Computed values

Calculations on ordered In0.6Ga0.2Al0.2Sb (space group P1) (Cm order with 42% unlike pairs) with PBE yield an energy relative to the Cm order with 37% unlike pairs of -1.338 meV/atom.